[DFT-HSE06] MgCu₂GeSeTe₃ (Cm) (remark: doubtful): average electron effective mass = 0.31 m0
[r2SCAN+rVV10] Al2C (P-3m1): V/N = 12 A^3/atom